formula  symmetry  case  theory  result
CuAl$_{7}$  R$\bar{3}$m, no. 166  -  DFT-PBE  unit cell dimension a 2.855 Å; c 53.81 Å; calculated density 3.311 g/cm^3; mean NN distance 2.750 Å
Cu2NiSn  Amm2  +2.4% uniaxial strain along [010]  DFT-PBEsol  unit cell dimension a 4.223 Å; b lattice parameter 5.563 Å; c 9.118 Å; calculated density 9.441 g/cm^3; mean NN distance 2.561 Å; shortest Cu–neighbor distance in the first coordination shell 2.505 Å
Sc$_{6}$Fe$_{2}$Sn  Immm, no. 71  -  DFT-PBE  unit cell dimension a 8.869 Å; b lattice parameter 8.898 Å; c 9.357 Å
ordered Ga$_{0.5}$Al$_{0.5}$BN$_{2}$  Cm, no. 8  uniaxial strain ε = -3% along [001]  DFT-PBEsol  unit cell dimension a 10.48 Å; b lattice parameter 2.849 Å; c 4.864 Å; calculated density 4.451 g/cm^3; mean NN distance 1.658 Å; shortest B–neighbor distance in the first coordination shell 1.502 Å